Calculations on three-step thermal ALD of Ru on the Ru(0001) surface with sequential RuF5, CH3CH2I and H2 exposures (doses: 10 Pa for 2 s then 100 Pa for 10 s then 100 Pa for 10 s, with 5 s purges) with a mean-field microkinetic model on r²SCAN+rVV10//rev-vdW-DF2 (worse than guessing on published processes) (remark: this model missed its lab check; the window has gaps) yield a lowest deposition temperature within the ALD window, scanned from 50 to 400 °C of 75 °C and a maximum deposition temperature within the ALD window, scanned from 50 to 400 °C of 400 °C. With a mean-field microkinetic model on rev-vdW-DF2 (worse than guessing on published processes), we obtain for thermal ALD of Ir on Ir(111) from Ir(C2H4)2(acac), then H2O2 (doses: 10 Pa for 2 s then 100 Pa for 10 s, with 5 s purges, acac: acetylacetonate) (remark: this model missed its lab check; the model has no sink for the precursor's carbon, so any that stays limits growth; the precursor may go on decomposing, so the real window may end far lower; the film may be impure) a lowest deposition temperature within the ALD window, scanned from 50 to 400 °C of 200 °C. With a mean-field microkinetic model on rev-vdW-DF2 (worse than guessing on published processes), we obtain for three-step thermal ALD of Rh on the Rh(111) surface with sequential RhH(PF3)4, O3 and H2 exposures (doses: 10 Pa for 2 s then 100 Pa for 10 s then 100 Pa for 10 s, with 5 s purges) (remark: this model missed its lab check; rests on which adsorbates are assumed to crowd each other; the film may be impure) a lowest deposition temperature within the ALD window, scanned from 50 to 400 °C of 50 °C and a maximum deposition temperature within the ALD window, scanned from 50 to 400 °C of 50 °C. With a mean-field microkinetic model on r²SCAN+rVV10//rev-vdW-DF2 (worse than guessing on published processes), we obtain for thermal atomic layer deposition of Mo on Mo(321) from Mo(C6H6)2 and H2O, with Mo(C6H6)2 dosed first (doses: 10 Pa for 2 s then 100 Pa for 10 s, with 5 s purges) (remark: this model missed its lab check; every site acts as a step edge in the model; the precursor already loosens a ligand as it lands; the model has no sink for the precursor's carbon, so any that stays limits growth; saturation is unsure, as dense layers rebuild the surface) a lowest deposition temperature within the ALD window, scanned from 50 to 400 °C of 350 °C.